triclinic aluminium orthovanadate [P1̄, #2] / r²SCAN+U / density: 3.33 g/cm³ / energy above competing phases: -32 meV/atom
monoclinic AgCuAsP₃ [P2₁/c, #14] / DFT-HSE06 / calculated band gap: 1.01 eV
tetragonal BeGeN₂ [P4̄m2, #115] / r²SCAN+rVV10 / magnetic moment: 0.00 μB/atom
monoclinic Cr₃VB₈ [Cm, #8] / DFT-r2SCAN / largest atomic moment: 0.90 μB / magnetisation: 0.00 T / size of the spin polarisation at Fermi level: 0.00 %